Computed values

compound; case; theory; distance from S to Si (the 4 nearest Si) [Å]
3C-SiC; S substituting for C, defect charge +1, spin magnetic moment 1 μB; r²SCAN; 2.19